{"formula": "Ta2SbS10", "sg": "P2_12_12, orthorhombic", "xc": "r2SCAN+D4", "net magnetic moment [μB/atom]": 0.00}
{"formula": "Nb13Pd3", "sg": "Amm2", "xc": "r²SCAN", "net magnetic moment [μB/atom]": 0.00}
{"formula": "TiMoN2", "sg": "Pmmn, orthorhombic", "xc": "r2SCANh", "net magnetic moment [μB/atom]": 0.00}
{"formula": "thortveitite-type In2Ge2O7", "sg": "C2/m, monoclinic", "xc": "HSEsol", "net magnetic moment [μB/atom]": 0.00}